First-principles data

compound, space group, case, functional, remark, result
rhombohedral As3 Ga2 In2 P1, No. 160, biaxially strained by +1% in the (10-10) plane, PET-OMAD-S (machine-learned potential), -, strain energy 1.750 meV/atom; average in-plane stress (tensile positive) 1.119 GPa
ZnPb3S3Se, R3m, -, r²SCAN, -, formation energy -0.61 eV atom⁻¹
triclinic In1 S5 Sc1 Te1, No. 1, -, GGA-PBEsol, -, reciprocal of the direction-averaged inverse hole effective mass 1.529 m0; Hill shear modulus 8.49 GPa; Hill Young's modulus EH 21.70 GPa; isotropic Poisson ratio (VRH) 0.278; polycrystalline longitudinal elastic wave velocity vl 2.855 km/s
monoclinic Li2 Te4 Th1 Zn1, No. 10, -, optB86b-vdW, -, calculated minimum vertical band gap 0.830 eV
tetragonal Sc2 Y1, No. 139, -, GGA-PBEsol, -, elastic tensor component C13 41.99 GPa; elastic tensor component C33 64.65 GPa; elastic tensor component C44 35.96 GPa; isotropic Poisson ratio (VRH) 0.288; polycrystalline longitudinal elastic wave velocity vl 4.621 km/s; polycrystalline transverse sound velocity 2.523 km/s
trigonal As5 Ga6 N1, No. 157, -, PET-OMAD-S (machine-learned potential), -, mean atomic volume 20.3 Å^3/atom
AgLa2Y, P4/mmm, -, HSEsol, -, calculated VBM–CBM gap 0.00 eV
PtAg2, Cmcm, -, rSCAN, doubtful: it includes the strain energy of another functional's geometry, formation energy 0.00 eV atom⁻¹